DFT results

Experiment gives unstrained Be (P63/mmc) a resistivity of 3.57 μΩ cm (along c, 298 K). According to DFT-r2SCAN, Be [P63/mmc] (+2.4% uniaxial strain along [0001]) has a ρ_c (phonon-limited, 300 K) of 4.697 uOhm cm and a mean free path of electrons at 300 K of 66.89 nm.